rhombohedral LaAlO3 (R-3c), temperature: 300; DFT-r2SCAN; lattice thermal conductivity along c at 300 K by the Boltzmann equation in r2SCAN 11.48 W/(m K); vs measured: thermal conductivity 0.32 W/(cm K) (single crystal, substrate at superconducting YBCO bolometer operating temperature)
Mg1 Mn1 O3 (R-3, No. 148), temperature: 300, grain: 20; Boltzmann equation in the hybrid HSE06; mean width of the phonons, as a share of their frequency, at 300 K by the Boltzmann equation in HSE06 0.87 %; share of the lattice thermal conductivity that is tunnelling between modes at 300 K by the Boltzmann equation in HSE06 1.48 %
Lu1 Ni2 O4 (Fd-3m, No. 227); DFT-r2SCAN; largest atomic moment 1.33 μB; magnetisation 0.45 T; size of the spin polarisation at Fermi level 100 %; lead of parallel spins over the best other order 16 meV per magnetic atom
As1 Ni1 Zn1 (F-43m, No. 216), spin-orbit: if heavy; phonons alone in r2SCAN, at 300 K; phonon-limited resistivity at 300 K 19.00 μΩ cm; mean free path of electrons at 300 K in r2SCAN, with any correction for spin-orbit coupling 5.4 nm